DFT results

Task: estimate the PET-MAD-S 1.6 (machine-learned potential) result for rutile TiO2 in P42/mnm.
Answer: shear modulus (Hill average) 118.0 GPa, Young's modulus (Hill average) 299.5 GPa, elastic constant C11 278.9 GPa, elastic constant C12 173.9 GPa, elastic constant C13 151.1 GPa and elastic constant C33 477.8 GPa
In experiments on it, the shear modulus is 111.5 GPa (polycrystal, 298 K, density 4250 kg/m3, read from graph), the Young's modulus is 283 GPa (rutile, ceramic), the C11 is 266 GPa (rutile, single crystal), the C12 is 173.3 GPa (rutile, single crystal), the C13 is 149.57 GPa (rutile, single crystal, 298 K) and the C33 is 483.95 GPa (rutile, single crystal, 298 K).